DFT results

Within r2SCAN meta-GGA, an O atom (neighbours Ga at 1.92 Å (which has 4 O), Zn at 1.98 Å (4 O), In at 2.13 Å (5 O), Ga at 2.17 Å (5 O); 2.05 Å from the defect) at an O vacancy with one H 3.4 Å away (charge 0; as H on metal; the missing O was bonded to 2 In and 2 Ga; the metals nearest to the vacant site are In at 2.2 Å, In at 2.3 Å, Zn at 2.4 Å, In at 2.7 Å and Ga at 3.2 Å) in amorphous In-Ga-Zn-O (In:Ga:Zn = 2:3:1) (remark: not checked against measurements; a learned potential made the glass; this form is never the stable one in HSE06) is found to have an isotropic ¹⁷O hyperfine coupling of -47.5 MHz, a principal ¹⁷O hyperfine value (smallest in size) of -41.2 MHz, a principal ¹⁷O hyperfine value (middle in size) of -41.6 MHz and a principal ¹⁷O hyperfine value (largest in size) of -59.7 MHz.

An O atom (neighbours In at 2.04 Å (which has 3 O), In at 2.07 Å (6 O), In at 2.17 Å (6 O); 4.67 Å from the defect) at an O vacancy holding one H (charge 0; as H on metal; the missing O was bonded to 4 In; nearest metals In at 1.8 Å, In at 2.4 Å, In at 2.7 Å, In at 2.7 Å and Zn at 3.4 Å) in amorphous oxide of In and Zn in the atomic ratio 5:1 was studied in HSE06 on r²SCAN geometries (remark: not checked against measurements; a learned potential made the glass; it may ionize in a larger cell; this form is never the stable one in HSE06), where its isotropic ¹⁷O hyperfine coupling equals -33.3 MHz, its principal ¹⁷O hyperfine value (smallest in size) equals -20.9 MHz, its principal ¹⁷O hyperfine value (middle in size) equals -21.1 MHz and its principal ¹⁷O hyperfine value (largest in size) equals -58.1 MHz.

An O atom (neighbours Ga at 1.83 Å (which has 4 O), Ga at 1.87 Å (3 O), Ga at 1.95 Å (5 O); 3.24 Å from the defect) at an O vacancy holding one H (charge 0; as H on metal; the missing O was bonded to 3 Ga; nearest metals Ga at 1.9 Å, Ga at 1.9 Å, Ga at 2.5 Å, Ga at 3.3 Å and Ga at 3.5 Å) in amorphous oxide of In and Ga in the atomic ratio 1:5 was studied in r2SCAN meta-GGA (remark: not checked against measurements; a learned potential made the glass; this form is never the stable one in HSE06), where its isotropic ¹⁷O hyperfine coupling equals -57.7 MHz, its principal ¹⁷O hyperfine value (smallest in size) equals -48.6 MHz, its principal ¹⁷O hyperfine value (middle in size) equals -49.0 MHz and its principal ¹⁷O hyperfine value (largest in size) equals -75.6 MHz.

Within LAK on r²SCAN geometries, an O atom (neighbours Ga at 1.82 Å (which has 3 O), Zn at 1.92 Å (4 O), Zn at 1.96 Å (4 O); 3.21 Å from the defect) at an O vacancy holding one H (charge 0; as H on metal; the missing O was bonded to 1 Ga and 2 Zn; nearest metals Zn at 1.6 Å, Ga at 1.9 Å, Zn at 1.9 Å, Zn at 3.1 Å and Zn at 3.5 Å) in amorphous oxide of Ga and Zn in the atomic ratio 1:5 (remark: not checked against measurements; a learned potential made the glass; it may ionize in a larger cell; this form is never the stable one in HSE06) is found to have an isotropic ¹⁷O hyperfine coupling of -50.8 MHz, a principal ¹⁷O hyperfine value (smallest in size) of -38.3 MHz, a principal ¹⁷O hyperfine value (middle in size) of -38.6 MHz and a principal ¹⁷O hyperfine value (largest in size) of -75.6 MHz.

An O atom (neighbours In at 2.06 Å (which has 3 O), In at 2.15 Å (6 O), In at 2.18 Å (5 O), In at 2.23 Å (5 O); 4.28 Å from the defect) at an O vacancy holding one H (charge 0; as H on metal; the missing O was bonded to 2 In and 1 Zn; nearest metals Zn at 1.8 Å, In at 1.8 Å, In at 3.3 Å, Ga at 3.5 Å and In at 3.5 Å) in amorphous In-Ga-Zn-O (In:Ga:Zn = 4:2:3) was studied in HSE06 on r²SCAN geometries (remark: not checked against measurements; a learned potential made the glass; it may ionize in a larger cell; this form is never the stable one in HSE06), where its isotropic ¹⁷O hyperfine coupling equals -87.0 MHz, its principal ¹⁷O hyperfine value (smallest in size) equals -75.0 MHz, its principal ¹⁷O hyperfine value (middle in size) equals -75.0 MHz and its principal ¹⁷O hyperfine value (largest in size) equals -112 MHz.

An O atom (neighbours Ga at 1.81 Å (which has 3 O), Zn at 1.92 Å (4 O), Zn at 1.95 Å (4 O); 2.14 Å from the defect) at an O vacancy (charge +1; the missing O was bonded to 2 Ga and 1 Zn; nearest metals Ga at 1.7 Å, Ga at 1.8 Å, Zn at 2.1 Å, Zn at 3.1 Å and Ga at 3.3 Å) in amorphous oxide of Ga and Zn in the atomic ratio 2:1 was studied in HSE06 on r²SCAN geometries (remark: not checked against measurements; a learned potential made the glass; this form is never the stable one in HSE06), where its isotropic ¹⁷O hyperfine coupling equals -63.8 MHz, its principal ¹⁷O hyperfine value (smallest in size) equals -47.3 MHz, its principal ¹⁷O hyperfine value (middle in size) equals -48.1 MHz and its principal ¹⁷O hyperfine value (largest in size) equals -96.1 MHz.

Within LAK on r²SCAN geometries, an O atom (neighbours Ga at 1.91 Å (which has 5 O), Zn at 2.01 Å (4 O), In at 2.18 Å (6 O); 2.69 Å from the defect) at an O vacancy with one H 2.7 Å away (charge 0; as H on metal; the missing O was bonded to 1 In, 1 Ga and 1 Zn; the metals nearest to the vacant site are In at 2.0 Å, Zn at 2.1 Å, Zn at 2.3 Å, Zn at 3.1 Å and In at 3.2 Å) in am-InGaZnO$_{4}$ (remark: not checked against measurements; a learned potential made the glass; the structure isn't a minimum in HSE06; it may ionize in a larger cell; this form is never the stable one in HSE06) is found to have an isotropic ¹⁷O hyperfine coupling of -96.0 MHz, a principal ¹⁷O hyperfine value (smallest in size) of -87.0 MHz, a principal ¹⁷O hyperfine value (middle in size) of -88.0 MHz and a principal ¹⁷O hyperfine value (largest in size) of -111 MHz.

An O atom (neighbours Zn at 2.01 Å (which has 4 O), In at 2.16 Å (5 O), In at 2.23 Å (5 O), In at 2.31 Å (6 O); 2.75 Å from the defect) at an O vacancy with one H 2.3 Å away (charge 0; as H on metal; the missing O was bonded to 4 In; the metals nearest to the vacant site are In at 1.9 Å, In at 2.3 Å, In at 2.6 Å, In at 2.8 Å and In at 3.5 Å) in amorphous In-Ga-Zn-O (In:Ga:Zn = 2:1:1) was studied in r2SCAN meta-GGA (remark: not checked against measurements; a learned potential made the glass; this form is never the stable one in HSE06), where its isotropic ¹⁷O hyperfine coupling equals -37.9 MHz, its principal ¹⁷O hyperfine value (smallest in size) equals -31.9 MHz, its principal ¹⁷O hyperfine value (middle in size) equals -32.6 MHz and its principal ¹⁷O hyperfine value (largest in size) equals -49.1 MHz.

Within HSE06 on r²SCAN geometries, an O atom (neighbours Ga at 1.82 Å (which has 3 O), Ga at 1.88 Å (4 O), Ga at 2.19 Å (5 O); 2.92 Å from the defect) at an O vacancy (charge +1; the missing O was bonded to 3 Ga; nearest metals Ga at 1.6 Å, Ga at 1.8 Å, Ga at 2.1 Å, In at 3.1 Å and Ga at 3.6 Å) in amorphous oxide of In and Ga in the atomic ratio 1:2 (remark: not checked against measurements; a learned potential made the glass; it may ionize in a larger cell; this form is never the stable one in HSE06) is found to have an isotropic ¹⁷O hyperfine coupling of -51.2 MHz, a principal ¹⁷O hyperfine value (smallest in size) of -40.8 MHz, a principal ¹⁷O hyperfine value (middle in size) of -41.1 MHz and a principal ¹⁷O hyperfine value (largest in size) of -71.7 MHz.

An O atom (neighbours Ga at 1.87 Å (which has 3 O), Ga at 1.90 Å (5 O), Zn at 1.94 Å (3 O); 2.88 Å from the defect) at an O vacancy with one H 2.9 Å away (charge 0; as H on metal; the missing O was bonded to 3 Ga; the metals nearest to the vacant site are Ga at 1.7 Å, Ga at 1.8 Å, Ga at 2.2 Å, Ga at 3.4 Å and Ga at 3.4 Å) in amorphous Ga-Zn oxide (Ga:Zn = 5:1) was studied in LAK on r²SCAN geometries (remark: not checked against measurements; a learned potential made the glass; this form is never the stable one in HSE06), where its isotropic ¹⁷O hyperfine coupling equals -73.0 MHz, its principal ¹⁷O hyperfine value (smallest in size) equals -58.0 MHz, its principal ¹⁷O hyperfine value (middle in size) equals -58.0 MHz and its principal ¹⁷O hyperfine value (largest in size) equals -101 MHz.

Within LAK on r²SCAN geometries, an O atom (neighbours Ga at 1.88 Å (which has 3 O), Ga at 1.88 Å (5 O), In at 2.13 Å (5 O); 3.28 Å from the defect) at an O vacancy holding one H (charge 0; as H on metal; the missing O was bonded to 2 Ga and 1 Zn; nearest metals Ga at 2.0 Å, Zn at 2.0 Å, Ga at 2.1 Å, Ga at 3.4 Å and Zn at 3.9 Å) in amorphous In-Ga-Zn-O (In:Ga:Zn = 1:3:2) (remark: not checked against measurements; a learned potential made the glass; this form is never the stable one in HSE06) is found to have an isotropic ¹⁷O hyperfine coupling of -70.7 MHz, a principal ¹⁷O hyperfine value (smallest in size) of -61.5 MHz, a principal ¹⁷O hyperfine value (middle in size) of -62.0 MHz and a principal ¹⁷O hyperfine value (largest in size) of -88.6 MHz.

An O atom (neighbours In at 2.06 Å (which has 6 O), In at 2.07 Å (6 O), In at 2.14 Å (4 O); 3.14 Å from the defect) at an O vacancy with one H 3.4 Å away (charge 0; as H on metal; the missing O was bonded to 2 In and 1 Ga; the metals nearest to the vacant site are In at 2.0 Å, In at 2.1 Å, In at 3.4 Å, In at 3.5 Å and In at 3.7 Å) in amorphous oxide of In and Ga in the atomic ratio 3:1 was studied in r2SCAN meta-GGA (remark: not checked against measurements; a learned potential made the glass; this form is never the stable one in HSE06), where its isotropic ¹⁷O hyperfine coupling equals -58.6 MHz, its principal ¹⁷O hyperfine value (smallest in size) equals -43.3 MHz, its principal ¹⁷O hyperfine value (middle in size) equals -43.3 MHz and its principal ¹⁷O hyperfine value (largest in size) equals -89.2 MHz.

An O atom (neighbours In at 2.10 Å (which has 4 O), In at 2.14 Å (6 O), In at 2.17 Å (5 O), In at 2.52 Å (6 O); 2.51 Å from the defect) at an O vacancy with one H 3.3 Å away (charge 0; as H on metal; the missing O was bonded to 3 In; the metals nearest to the vacant site are In at 1.6 Å, In at 2.1 Å, In at 2.4 Å, In at 3.1 Å and In at 3.8 Å) in am-In$_{2}$O$_{3}$ was studied in LAK on r²SCAN geometries (remark: not checked against measurements; a learned potential made the glass; this form is never the stable one in HSE06), where its isotropic ¹⁷O hyperfine coupling equals -64.9 MHz, its principal ¹⁷O hyperfine value (smallest in size) equals -54.1 MHz, its principal ¹⁷O hyperfine value (middle in size) equals -54.6 MHz and its principal ¹⁷O hyperfine value (largest in size) equals -86.0 MHz.

Within HSE06 on r²SCAN geometries, an O atom (neighbours Zn at 1.88 Å (which has 2 O), Zn at 1.99 Å (4 O), Zn at 2.10 Å (5 O), Zn at 2.13 Å (4 O); 2.88 Å from the defect) at an O vacancy holding one H (charge 0; as H on metal; the missing O was bonded to 2 Ga and 1 Zn; nearest metals Zn at 1.6 Å, Ga at 1.9 Å, Ga at 2.1 Å, Zn at 3.1 Å and Zn at 3.5 Å) in amorphous Ga-Zn oxide (Ga:Zn = 1:2) (remark: not checked against measurements; a learned potential made the glass; this form is never the stable one in HSE06) is found to have an isotropic ¹⁷O hyperfine coupling of -22.3 MHz, a principal ¹⁷O hyperfine value (smallest in size) of -11.7 MHz, a principal ¹⁷O hyperfine value (middle in size) of -11.8 MHz and a principal ¹⁷O hyperfine value (largest in size) of -43.6 MHz.

An O atom (neighbours Ga at 1.82 Å (which has 3 O), Zn at 2.06 Å (5 O), In at 2.10 Å (5 O); 3.1 Å from the defect) at an O vacancy holding one H (charge 0; as H on metal; the missing O was bonded to 1 In, 2 Ga and 1 Zn; nearest metals Zn at 1.7 Å, Ga at 1.9 Å, Ga at 2.3 Å, In at 2.7 Å and Ga at 3.2 Å) in amorphous In-Ga-Zn oxide (In:Ga:Zn = 1:3:6) was studied in LAK on r²SCAN geometries (remark: not checked against measurements; a learned potential made the glass; it may ionize in a larger cell; this form is never the stable one in HSE06), where its isotropic ¹⁷O hyperfine coupling equals -70.8 MHz, its principal ¹⁷O hyperfine value (smallest in size) equals -60.9 MHz, its principal ¹⁷O hyperfine value (middle in size) equals -61.2 MHz and its principal ¹⁷O hyperfine value (largest in size) equals -90.3 MHz.

An O atom (neighbours Zn at 1.96 Å (which has 4 O), Zn at 1.96 Å (4 O), Zn at 1.98 Å (3 O), In at 2.16 Å (6 O); 3.08 Å from the defect) at an O vacancy with one H 4.0 Å away (charge 0; as H on metal; the missing O was bonded to 4 Zn; the metals nearest to the vacant site are Zn at 1.7 Å, Zn at 1.9 Å, Zn at 2.0 Å, In at 2.5 Å and Zn at 3.2 Å) in amorphous In-Ga-Zn-O (In:Ga:Zn = 5:1:6) was studied in LAK on r²SCAN geometries (remark: not checked against measurements; a learned potential made the glass; it may ionize in a larger cell; this form is never the stable one in HSE06), where its isotropic ¹⁷O hyperfine coupling equals -37.7 MHz, its principal ¹⁷O hyperfine value (smallest in size) equals -30.3 MHz, its principal ¹⁷O hyperfine value (middle in size) equals -30.4 MHz and its principal ¹⁷O hyperfine value (largest in size) equals -52.5 MHz.

An O atom (neighbours Zn at 1.94 Å (which has 4 O), In at 2.05 Å (3 O), In at 2.14 Å (5 O); 4.84 Å from the defect) at an O vacancy holding one H (charge 0; as H on metal; the missing O was bonded to 2 In and 2 Zn; nearest metals Zn at 1.8 Å, Zn at 2.1 Å, In at 2.5 Å, In at 2.8 Å and In at 3.1 Å) in amorphous oxide of In and Zn in the atomic ratio 2:1 was studied in r2SCAN meta-GGA (remark: not checked against measurements; a learned potential made the glass; it may ionize in a larger cell; this form is never the stable one in HSE06), where its isotropic ¹⁷O hyperfine coupling equals -62.0 MHz, its principal ¹⁷O hyperfine value (smallest in size) equals -50.2 MHz, its principal ¹⁷O hyperfine value (middle in size) equals -50.6 MHz and its principal ¹⁷O hyperfine value (largest in size) equals -85.2 MHz.

An O atom (neighbours Ga at 1.86 Å (which has 3 O), Zn at 2.01 Å (4 O), Zn at 2.04 Å (4 O), Zn at 2.06 Å (4 O); H at 2.14 Å; 2.14 Å from the defect) at an O vacancy with one H 3.4 Å away (charge 0; as H on metal; the missing O was bonded to 2 Ga and 1 Zn; the metals nearest to the vacant site are Ga at 1.3 Å, Ga at 2.0 Å, Zn at 2.6 Å, Zn at 3.1 Å and Zn at 3.4 Å) in amorphous In-Ga-Zn-O (In:Ga:Zn = 1:1:2) was studied in LAK on r²SCAN geometries (remark: not checked against measurements; a learned potential made the glass; this form is never the stable one in HSE06), where its isotropic ¹⁷O hyperfine coupling equals -47.6 MHz, its principal ¹⁷O hyperfine value (smallest in size) equals -34.6 MHz, its principal ¹⁷O hyperfine value (middle in size) equals -35.1 MHz and its principal ¹⁷O hyperfine value (largest in size) equals -73.0 MHz.